When the reaction Si-O + NH3 → Si-NH2 + H-O of one molecule with one Si-O bond in non-crystalline TiSi2O6 (at one 1.64 Å bond picked for a low transition state, with the attacked Si bonded to 4 O, and the leaving O to 1 Si and 1 Ti at an angle of 140° to the bond, at the transition state) is calculated with r²SCAN+rVV10 (remark: a learned potential made the glass), the separation between the Si under attack and the departing O is 2.30 angstrom, the Si–N_mol distance at the attacked Si is 1.84 angstrom, the interatomic distance between the reacting molecule's N and the migrating H is 1.02 angstrom and the internuclear distance r from the migrating H to the leaving-group O is 2.15 angstrom.

When the reaction Si-O + HBr → Si-Br + H-O of one molecule with one Si-O bond in non-crystalline HfSiO4 (at one 1.6 Å bond picked for a low transition state and for a low product, with the attacked Si bonded to 4 O, and the leaving O to 2 Si at an angle of 130° to the bond, with the molecule beside it, before it reacts) is calculated with r²SCAN+rVV10 (remark: a learned potential made the glass; other bonds change too), the separation between the Si under attack and the departing O is 1.60 angstrom, the Si–Br_mol distance at the attacked Si is 3.41 angstrom, the interatomic distance between the reacting molecule's Br and the migrating H is 1.44 angstrom and the internuclear distance r from the migrating H to the leaving-group O is 2.67 angstrom.

We ran r²SCAN+rVV10 on the reaction Si-O + CH3OH → Si-OCH3 + H-O of one molecule with one Si-O bond in carbon-bridged OSG (SiCOH) with bridging CH2:O = 1:3 (model Si32C16O48H32) (at one 1.63 Å bond picked for a low transition state, with the attacked Si bonded to 4 O, and the leaving O to 2 Si at an angle of 134° to the bond, with the molecule beside it, before it reacts) (remark: the glass is a bond-switching model) and found that its separation between the Si under attack and the departing O is 1.62 angstrom, its Si–O_mol distance at the attacked Si is 3.65 angstrom, its interatomic distance between the reacting molecule's O and the migrating H is 0.97 angstrom and its internuclear distance r from the migrating H to the leaving-group O is 4.00 angstrom.

We ran r²SCAN+rVV10 on the reaction Si-O + NH3 → Si-NH2 + H-O of one molecule with one Si-O bond in non-crystalline Zn2SiO4 (at one 1.65 Å bond picked for a low product, with the attacked Si bonded to 4 O, and the leaving O to 1 Si and 2 Zn at angles of 119° and 123° to the bond, at the transition state) (remark: a learned potential made the glass; other bonds change too) and found that its separation between the Si under attack and the departing O is 2.31 angstrom, its Si–N_mol distance at the attacked Si is 1.80 angstrom, its interatomic distance between the reacting molecule's N and the migrating H is 1.02 angstrom and its internuclear distance r from the migrating H to the leaving-group O is 1.82 angstrom.

When the reaction Si-O + CH3OH → Si-OCH3 + H-O of one molecule with one Si-O bond in organosilicate glass (SiCOH) with CH3/Si = 1 (Si22C22O33H66 model) (at one 1.63 Å bond picked for a low transition state, with the attacked Si bonded to 3 O and 1 C, and the leaving O to 2 Si at an angle of 132° to the bond, in the product) is calculated with r²SCAN+rVV10 (remark: the glass is a bond-switching model), the separation between the Si under attack and the departing O is 3.60 angstrom, the Si–O_mol distance at the attacked Si is 1.65 angstrom, the interatomic distance between the reacting molecule's O and the migrating H is 1.83 angstrom and the internuclear distance r from the migrating H to the leaving-group O is 0.97 angstrom.

We ran r²SCAN+rVV10 on the reaction Si-O + HBr → Si-Br + H-O of one molecule with one Si-O bond in Si28B6P4O75 model of BPSG with three B and two P for every 14 Si (at one 1.62 Å bond picked as typical, with the attacked Si bonded to 4 O, and the leaving O to 2 Si at an angle of 142° to the bond, in the product) (remark: the glass is a bond-switching model; the attacked bond doesn't fully break) and found that its separation between the Si under attack and the departing O is 1.82 angstrom, its Si–Br_mol distance at the attacked Si is 2.38 angstrom, its interatomic distance between the reacting molecule's Br and the migrating H is 3.09 angstrom and its internuclear distance r from the migrating H to the leaving-group O is 1.03 angstrom.

We ran r²SCAN+rVV10 on the reaction Si-O + H2 → Si-H + H-O of one molecule with one Si-O bond in non-crystalline MgSiO3 (at one 1.56 Å bond picked for a low transition state, with the attacked Si bonded to 4 O, and the leaving O to 1 Si and 1 Mg at an angle of 144° to the bond, in the product) (remark: a learned potential made the glass; the attacked bond doesn't fully break) and found that its separation between the Si under attack and the departing O is 1.72 angstrom, its distance of the molecule's attacking hydrogen atom from the attacked silicon atom is 1.56 angstrom, its distance d(H–H) between the molecule's attacking atom and the atom being transferred is 1.98 angstrom and its internuclear distance r from the migrating H to the leaving-group O is 0.97 angstrom.

When the reaction Si-O + HF → Si-F + H-O of one molecule with one Si-O bond in non-crystalline La2Si2O7 (at one 1.66 Å bond picked as typical, with the attacked Si bonded to 4 O, and the leaving O to 2 Si at an angle of 118° to the bond, at the transition state) is calculated with r²SCAN+rVV10 (remark: a learned potential made the glass; other bonds change too; the highest of 2 saddles; the attacked bond doesn't fully break), the separation between the Si under attack and the departing O is 1.75 angstrom, the Si–F_mol distance at the attacked Si is 2.30 angstrom, the interatomic distance between the reacting molecule's F and the migrating H is 2.15 angstrom and the internuclear distance r from the migrating H to the leaving-group O is 1.01 angstrom.

When the reaction Si-O + HBr → Si-Br + H-O of one molecule with one Si-O bond in amorphous SiOCN with 11% H (modelled as Si40O40N18C10H14) (at one 1.67 Å bond picked for a low product, with the attacked Si bonded to 3 O and 1 C, and the leaving O to 2 Si at an angle of 153° to the bond, in the product) is calculated with r²SCAN+rVV10 (remark: the glass is a bond-switching model), the separation between the Si under attack and the departing O is 3.22 angstrom, the Si–Br_mol distance at the attacked Si is 2.27 angstrom, the interatomic distance between the reacting molecule's Br and the migrating H is 2.35 angstrom and the internuclear distance r from the migrating H to the leaving-group O is 0.97 angstrom.